Calculated properties

- monoclinic ZrO2 (P21/c), Ca on Zr's site next to Si on Zr's site, charge -1, spin 1/2, about C1 symmetry, nucleus: Zr with 7 O at 2.07 to 2.28 Å, 2.18 Å from the atom with the most spin: PBEsol on HSE06 geometries (remark: this charge is never the stable one; the isotropic part lacks core polarization) axial ⁹¹Zr hyperfine coupling b (A∥ = a + 2b) -2.01 MHz